Formula	Symmetry	Case	Method	Remark	Result
CdRh2La2	#127	r2SCAN structure	HSE06	-	areal ballistic conductance for transport normal to the (001) plane 0.407 ×10¹⁵ S/m²; areal ballistic conductance for transport normal to the (100) plane 0.302 ×10¹⁵ S/m²; areal ballistic conductance for transport normal to the (110) plane 0.283 ×10¹⁵ S/m²; areal ballistic conductance for transport normal to the (101) plane 0.389 ×10¹⁵ S/m²; areal ballistic conductance for transport normal to the (111) plane 0.376 ×10¹⁵ S/m²
Ag7Ca2	#63	r2SCAN structure, axes b < a < c	r2SCAN	-	areal ballistic conductance for transport normal to the (111) plane 0.435 ×10¹⁵ S/m²
CuLi2P	#194	r2SCAN structure	LAK	-	areal ballistic conductance for transport normal to the (0001) plane 0.0638 ×10¹⁵ S/m²; areal ballistic conductance for transport normal to the (10-10) plane 0.159 ×10¹⁵ S/m²; areal ballistic conductance for transport normal to the (11-20) plane 0.159 ×10¹⁵ S/m²; areal ballistic conductance for transport normal to the (10-11) plane 0.149 ×10¹⁵ S/m²
naldrettite (Pd2Sb)	-	r2SCAN structure, axes a < c < b	r2SCAN	-	areal ballistic conductance for transport normal to the (001) plane 0.257 ×10¹⁵ S/m²; areal ballistic conductance for transport normal to the (100) plane 0.284 ×10¹⁵ S/m²; areal ballistic conductance for transport normal to the (010) plane 0.260 ×10¹⁵ S/m²; areal ballistic conductance for transport normal to the (110) plane 0.284 ×10¹⁵ S/m²; areal ballistic conductance for transport normal to the (101) plane 0.279 ×10¹⁵ S/m²; areal ballistic conductance for transport normal to the (011) plane 0.261 ×10¹⁵ S/m²
OsTiP	#189	r2SCAN structure	r2SCAN+SOC	-	areal ballistic conductance for transport normal to the (0001) plane 0.638 ×10¹⁵ S/m²; areal ballistic conductance for transport normal to the (10-10) plane 0.276 ×10¹⁵ S/m²; areal ballistic conductance for transport normal to the (11-20) plane 0.269 ×10¹⁵ S/m²; areal ballistic conductance for transport normal to the (10-11) plane 0.551 ×10¹⁵ S/m²
InCu4Mg	#216	r2SCAN structure	HSE06	-	areal ballistic conductance for transport normal to the (001) plane 0.922 ×10¹⁵ S/m²; areal ballistic conductance for transport normal to the (110) plane 0.963 ×10¹⁵ S/m²; areal ballistic conductance for transport normal to the (111) plane 0.930 ×10¹⁵ S/m²
antiperovskite TlSc3C	-	r2SCAN structure	r2SCAN	its Fermi surface is small, so slight doping could change this greatly	areal ballistic conductance for transport normal to the (001) plane 0.0206 ×10¹⁵ S/m²; areal ballistic conductance for transport normal to the (110) plane 0.0185 ×10¹⁵ S/m²; areal ballistic conductance for transport normal to the (111) plane 0.0190 ×10¹⁵ S/m²
CsCl-type PdLi	#221	r2SCAN structure	PBEsol	-	areal ballistic conductance for transport normal to the (001) plane 0.770 ×10¹⁵ S/m²; areal ballistic conductance for transport normal to the (110) plane 0.804 ×10¹⁵ S/m²; areal ballistic conductance for transport normal to the (111) plane 0.849 ×10¹⁵ S/m²
In3Pd2	#164	-	HSE06	not checked against measurements	areal ballistic conductance for transport normal to the (0001) plane 0.431 ×10¹⁵ S/m²; areal ballistic conductance for transport normal to the (10-10) plane 0.549 ×10¹⁵ S/m²; areal ballistic conductance for transport normal to the (11-20) plane 0.534 ×10¹⁵ S/m²; areal ballistic conductance for transport normal to the (10-11) plane 0.526 ×10¹⁵ S/m²; mean ballistic G/A, averaged over all planes 0.516 ×10¹⁵ S/m²
nisbite (NiSb2)	-	r2SCAN structure, axes c < a < b	r2SCAN+SOC	-	areal ballistic conductance for transport normal to the (001) plane 0.514 ×10¹⁵ S/m²; areal ballistic conductance for transport normal to the (100) plane 0.455 ×10¹⁵ S/m²; areal ballistic conductance for transport normal to the (010) plane 0.442 ×10¹⁵ S/m²; areal ballistic conductance for transport normal to the (110) plane 0.462 ×10¹⁵ S/m²; areal ballistic conductance for transport normal to the (101) plane 0.521 ×10¹⁵ S/m²; areal ballistic conductance for transport normal to the (011) plane 0.498 ×10¹⁵ S/m²
IrCa5	#62	r2SCAN structure, axes c < a < b	r2SCAN	-	areal ballistic conductance for transport normal to the (001) plane 0.258 ×10¹⁵ S/m²; areal ballistic conductance for transport normal to the (100) plane 0.257 ×10¹⁵ S/m²; areal ballistic conductance for transport normal to the (010) plane 0.242 ×10¹⁵ S/m²; areal ballistic conductance for transport normal to the (110) plane 0.252 ×10¹⁵ S/m²; areal ballistic conductance for transport normal to the (101) plane 0.246 ×10¹⁵ S/m²; areal ballistic conductance for transport normal to the (011) plane 0.258 ×10¹⁵ S/m²
Al3Ir	P63/mmc	r2SCAN structure	LAK	-	areal ballistic conductance for transport normal to the (0001) plane 0.338 ×10¹⁵ S/m²; areal ballistic conductance for transport normal to the (10-10) plane 0.235 ×10¹⁵ S/m²; areal ballistic conductance for transport normal to the (11-20) plane 0.237 ×10¹⁵ S/m²; areal ballistic conductance for transport normal to the (10-11) plane 0.257 ×10¹⁵ S/m²
full-Heusler AlScAu2	-	-	RPBE	not checked against measurements; the lattice has imaginary phonons at 295 K in one or more functionals	areal ballistic conductance for transport normal to the (001) plane 0.677 ×10¹⁵ S/m²; areal ballistic conductance for transport normal to the (110) plane 0.702 ×10¹⁵ S/m²; areal ballistic conductance for transport normal to the (111) plane 0.745 ×10¹⁵ S/m²; mean ballistic G/A, averaged over all planes 0.709 ×10¹⁵ S/m²
CsCl-type LaTl	Pm-3m	r2SCAN structure	PBEsol	-	areal ballistic conductance for transport normal to the (001) plane 0.334 ×10¹⁵ S/m²; areal ballistic conductance for transport normal to the (110) plane 0.341 ×10¹⁵ S/m²; areal ballistic conductance for transport normal to the (111) plane 0.328 ×10¹⁵ S/m²
Cu3Ti	#59	r2SCAN structure, axes a < c < b	PBEsol	-	areal ballistic conductance for transport normal to the (001) plane 0.489 ×10¹⁵ S/m²; areal ballistic conductance for transport normal to the (100) plane 0.552 ×10¹⁵ S/m²; areal ballistic conductance for transport normal to the (010) plane 0.875 ×10¹⁵ S/m²; areal ballistic conductance for transport normal to the (110) plane 0.667 ×10¹⁵ S/m²; areal ballistic conductance for transport normal to the (101) plane 0.546 ×10¹⁵ S/m²; areal ballistic conductance for transport normal to the (011) plane 0.682 ×10¹⁵ S/m²
La2C3	#220	r2SCAN structure	r2SCAN+SOC	-	areal ballistic conductance for transport normal to the (001) plane 0.148 ×10¹⁵ S/m²; areal ballistic conductance for transport normal to the (110) plane 0.146 ×10¹⁵ S/m²; areal ballistic conductance for transport normal to the (111) plane 0.147 ×10¹⁵ S/m²